Sb2Se2Te (R-3m), at 3 GPa; HSE06+D3(BJ); calculated smallest direct gap: 0.464 eV
AlCo4Ta (F-43m); r²SCAN+rVV10; volume: 12 Å³ per atom
L21 Co2MnSb; HSE06; density of states within about 0.2 eV of the Fermi level: 0.214 states/eV per atom; spin polarisation near the Fermi level: 36.99 %; largest spin moment on one atom: 3.879 μB
Ga4InPSb4 (R3m); HSE06; energy of formation: -0.2 eV per atom
Ir2Si2Sm (I4/mmm); MACE-MPA-0 (machine-learned potential); lowest optical phonon at the zone centre (negative if imaginary): 94.31 cm⁻¹
AgCaCuSi2 (I-4m2), at 3 GPa; r²SCAN; lowest optical phonon at the zone centre (negative if imaginary): 112.7 cm⁻¹
Cd5Mg2Te7 (R3m); MACE-MPA-0+D3(BJ) (machine-learned potential); volume: 35 Å³ per atom
SbScSeTe2 (C2/m); r²SCAN+rVV10; mean electron mass: 0.55 electron masses